First-principles data

rSCAN gives Ta2MoWN4 [P-6m2] (1 + 1 superlattice) a calculated band gap of 0.00 eV.
PBE+D3(BJ) gives a sheet of Bi<sub>2</sub>Te<sub>3</sub> (bismuth telluride) (two monolayers stacked with a 180° twist, tellurium above bismuth) (remark: doubtful) an ionization potential of 5.00 eV.